Computed values

Within DD-PBE0 on HSE06 geometries, the arsenic-scandium pair (As_N–Sc_Ga) in wurtzite GaN (charge +2, spin 1, about Cs symmetry, nucleus: Ga with 4 N at 1.92 to 1.97 Å, 5.01 Å from the atom with the most spin, mean of 2 alike) (remark: rough, as it's sensitive to the k-mesh; the isotropic part lacks core polarization) is found to have an isotropic hyperfine parameter a(⁶⁹Ga) of -10.1 MHz and an anisotropic part (A∥ − a_iso)/2 of the ⁶⁹Ga hyperfine interaction of 2.52 MHz.